{"formula": "β-Si3N4(0001) with 6.0 NH2 and 6.0 NH per nm²", "case": "band of the symmetric N-H stretch of hydrogen-bonded NH2 bonded to Ru and Si (one mode per cell) at the reacting site after the step Ru(dmbd)(CO)3 → Ru(dmbd)(CO)2* + CO (dmbd = 2,3-dimethylbutadiene), 1.5 nm² cell", "xc": "rev-vdW-DF2", "remark": "not checked against measurements; the product may have lower forms", "infrared intensity (per cell, field normal to the surface) [km/mol]": 15}
{"formula": "otherwise H-terminated Si(110)", "case": "band of the Si-H stretch of SiH bonded to three Si (4 modes per cell) at the reacting site after the step SiCl4(g) → SiCl3* + Cl* (at two bonded surface atoms (bare Si and bare Si)), 1.3 nm² surface cell", "xc": "PBEsol", "remark": "not checked against measurements; the product may have lower forms; rough, from few k-points", "infrared intensity (per cell, summed over both in-plane directions) [km/mol]": 150}
{"formula": "bare Mo(110)", "case": "band of the C-H stretch of CH3 bonded to C (the higher in wavenumber of 2 such; 2 modes per cell) at the reacting site after the step SiH3(NiPr2) → SiH3* + NiPr2*, 1.1 nm² cell", "xc": "PBEsol", "remark": "not checked against measurements; the product may have lower forms", "infrared intensity (per cell, field normal to the surface) [km/mol]": 15}
{"formula": "low-cristobalite SiO2(101) (single-silanol coverage: 4.9 nm⁻²)", "case": "band of the S-H stretch of SH bonded to Hf (one mode per cell) at the reacting site after the step O-Hf(OMe)3* + H2S → O-Hf(OMe)2(SH)* + MeOH (earlier: Hf(OMe)4 monomer binds at O-H and loses OMe as MeOH), 1.6 nm² surface cell", "xc": "PBEsol", "remark": "not checked against measurements; the product may have lower forms", "infrared intensity (per cell, field normal to the surface) [km/mol]": 0.2}
{"formula": "hydroxylated m-HfO2(-111) with 2.3 terminal and 2.3 bridging OH groups per nm²", "case": "band of the antisymmetric Mo-O stretch of O bonded to Hf and Mo (2 modes per cell) at the reacting site before the step O-MoO2Cl* + H2O → O-MoO2(OH)* + HCl (earlier: MoO2Cl2 binds at O-H and loses Cl as HCl), 1.3 nm² surface cell", "xc": "PBEsol", "remark": "not checked against measurements", "infrared intensity (per cell, field normal to the surface) [km/mol]": 27}
{"formula": "hydrogen-terminated Si0.5Ge0.5(100) (2×1 reconstruction, one hydrogen atom at each end of every dimer)", "case": "band of the rock of CH3 bonded to N (mixed with the antisymmetric deformation of CH3 bonded to N; the highest in wavenumber of 3 such; 3 modes per cell) at the reacting site after the step Si-H* + Hf(NMe2)4 → Si-Hf(NMe2)3* + HNMe2, 1.2 nm² surface cell", "xc": "rev-vdW-DF2", "remark": "not checked against measurements; one random arrangement of the alloy; the product may have lower forms", "infrared intensity (per cell, field normal to the surface) [km/mol]": 10}
{"formula": "OH-terminated amorphous InGaZnO4 (6.9 OH nm⁻²)", "case": "band of the bend of OH bonded to In and Zn (the higher in wavenumber of 2 such; one mode per cell) at the reacting site after the step O-H* + O-SiH2(NHtBu)* → (O)2SiH2* + tBuNH2 (earlier: SiH2(NHtBu)2 binds at O-H and loses NHtBu as tBuNH2), 1.2 nm² surface cell", "xc": "PBEsol", "remark": "not checked against measurements; one small patch, and a learned potential made the glass; the product may have lower forms; rough, from few k-points", "infrared intensity (per cell, summed over both in-plane directions) [km/mol]": 94}
{"formula": "bare Ru(0001) surface", "case": "band of the up-and-down vibration of H bonded to three Ru (one mode per cell) at the reacting site after the step Et* → CH2=CH2* + H* (earlier: Et is adsorbed alone), 1.0 nm² surface cell", "xc": "r²SCAN+rVV10", "remark": "not checked against measurements; the product may have lower forms", "infrared intensity (per cell, field normal to the surface) [km/mol]": 0.1}